Calculated properties

monoclinic CuBSe2 [C2/m], phosphorus-on-selenium substitution (P_Se) (3-fold site), 1-in-16 replacement | DFT (r2SCAN) | substitutional energy 1.0 eV
Sr3CaAl8 [P3m1] | optB86b-vdW | density of states N(E) averaged over approximately E_F ± 0.4 eV 0.494 states/eV per atom
WSTe, sheet | optB86b-vdW | electron affinity (EA) 3.9 eV
monoclinic AlCu5Pt6 [C2/m], zinc-on-copper substitution (Zn_Cu) (site 3 of 3), 1-in-15 replacement | r2SCAN+rVV10 | density of states N(E) averaged over approximately E_F ± 0.4 eV 0.508 states/eV per atom